DFT results

gas-phase reaction CHF3 → CHF2 + F | a collision-limit estimate on CCSD(T)//PBE0-D3(BJ) with Lindemann falloff (remark: not checked against measurements) | log₁₀ kub (s⁻¹), upper bound at T = 300 °C and p(N₂) = 100 Pa: -32.9